When In3AlAs2Sb2 (Pmm2) is calculated with r2SCAN, the min. optical phonon freq. at Γ (imag. as negative) is 39.25 cm^-1.
When CuPt7 (Fm-3m) (+3% biaxial strain in the (001) plane) is calculated with PBEsol, the theoretical band gap is 0.00 eV.
We ran r2SCAN on Ta5W4Mo (P4/mmm) and found that its C33 is 363.6 GPa, its C44 is 56.79 GPa, its ν_VRH is 0.378, its longitudinal sound speed in the polycrystalline material is 4.469 km s⁻¹, its aggregate shear-wave velocity V_S is 1.978 km s⁻¹ and its Debye temperature from elastic constants is 259.8 K.
When Na3CrO8 (I-42m) is calculated with r2SCAN, the hole eff. mass (directional harmonic avg.) is 3.153 mₑ and the highest spin moment of any atom is 1.293 μ_B.
When Nb8Cr (I4/mmm) is calculated with GFN1-xTB (tight binding), the min. optical phonon freq. at Γ (imag. as negative) is 67.67 cm^-1.
We ran HSE06 on Hg2MgTe3 (Cmc21) and found that its theoretical band gap is 1.07 eV.
We ran PET-MAD-S 1.6 (machine-learned potential) on Au2SbSe (R-3m) (remark: without LO-TO splitting) and found that its highest optical phonon frequency at Γ is 144 cm^-1.
When NiGe (I4/mmm) is calculated with BEEF-vdW, the density of states N(E) averaged over approximately E_F ± 0.2 eV is 0.539 states/eV per atom, the Fermi-surface average of v_F is 4.985 10⁵ m/s and the ΔE relative to P213 is -4.80 meV/atom.
When PbAu7 (Fm-3m) is calculated with r2SCAN, the bulk modulus B is 125 GPa.
When CaMgTa4O10 (Amm2) is calculated with MACE-MPA-0 (machine-learned potential) (remark: doubtful: it relaxed to a cell whose proportions differ from the given one's by over 8%; without LO-TO splitting), the highest optical phonon frequency at Γ is 883 cm^-1.
We ran N12 on neptunium disilicide (NpSi2) (C2/c) (+1% biaxial strain in the (010) plane) and found that its net spin moment is 0.00 μB per atom.
When GaZnRu2 (I4/mmm) is calculated with PET-OMat-S (machine-learned potential), the volume is 14.3 Å^3/atom.
We ran LDA on AuLaGe (P63mc) (remark: doubtful: it includes the strain energy of another functional's geometry) and found that its formation energy from the elements is -0.91 eV atom⁻¹.
We ran HSE06+D3(BJ) on V3Se2Te4 (P3m1) (on the lattice of Mo3Se2Te4) and found that its net spin moment is 0.35 μB per atom.
We ran r²SCAN+D3(BJ) on carbon dioxide (CO2) (Pnma) and found that its electron band mass is 0.76 mₑ.
We ran PBEsol on Hg2Mg3STe4 (R3m) and found that its Debye temperature from elastic constants is 164.8 K.